Simulation summary

Within r²SCAN+D3(BJ), SiBiTe3 (P-31m) is found to have an enthalpy of formation of -0.22 eV per atom.

CaPtMnSi2 (I-4m2) was studied in LDA (remark: doubtful), where its enthalpy of formation equals -0.74 eV per atom.

Within r²SCAN, Cs2HgFBr3 (Immm) is found to have an enthalpy of formation of -1.73 eV per atom.

ordered Ga0.5Al0.5P0.5As0.5 (R3m) was studied in SCAN+rVV10, where its enthalpy of formation equals -0.51 eV per atom.

Ba2PdGe (R3m) was studied in HSE06, where its enthalpy of formation equals -0.70 eV per atom.

Within PBEsol+D3(BJ), Mg3HgSe4 (P-43m) is found to have an enthalpy of formation of -0.95 eV per atom.

Be4CdZn3S8 (P3m1) was studied in PET-MAD-S 1.6 (machine-learned potential), where its enthalpy of formation equals -1.04 eV per atom.

Within PBEsol, ZnIn3PSe4 (P1) is found to have an enthalpy of formation of -0.48 eV per atom.